Calculated properties

| formula | functional | remark | result |
|---|---|---|---|
| SiH3OH(ads) → SiH3(ads) + OH(ads) on Mo(111) | r2SCAN+rVV10//rev-vdW-DF2 | the same calculation in rev-vdW-DF2 missed its lab check; it probably has a faster way to split; only an estimate, as no saddle converged | activation barrier from the adsorbed reactant 0.22 eV; energy of the transition state relative to the gas-phase reactant -1.86 eV |
| CF3CHO* → CF3CO* + H* on Rh(111) | rev-vdW-DF2 | this method missed its lab check | activation barrier from the adsorbed reactant 0.25 eV; energy of the transition state relative to the gas-phase reactant -0.99 eV |
| reaction Mo((CH3)3CN)(N(CH3)2)2* → Mo((CH3)3CN)(N(CH3)2)* + N(CH3)2* on Si-terminated hexagonal MoSi2(10-11) | r2SCAN+rVV10//rev-vdW-DF2 | the same calculation in rev-vdW-DF2 missed its lab check; only an estimate, as no saddle converged | activation barrier from the adsorbed reactant 0.63 eV |
| CH2C(CH2)CHO* → CH2C(CH2)CO* + H* on Ru(10-11) | rev-vdW-DF2 | this method missed its lab check | activation barrier from the adsorbed reactant 0.49 eV |
| CHC(CF3)O* → CC(CF3)O* + H* on Ir(111) | r2SCAN+rVV10//rev-vdW-DF2 | the same calculation in rev-vdW-DF2 missed its lab check | activation barrier from the adsorbed reactant 0.49 eV |
| breakup of surface-bound SiI2 into surface-bound SiI and I fragments on (021)-oriented, Si-terminated C49 TiSi2 (crystal axes chosen so that a < c < b) | r2SCAN+rVV10//rev-vdW-DF2 | the same calculation in rev-vdW-DF2 missed its lab check; an adsorbate has partly split; the saddle has no imaginary mode on a rigid slab | activation barrier from the adsorbed reactant 0.00 eV |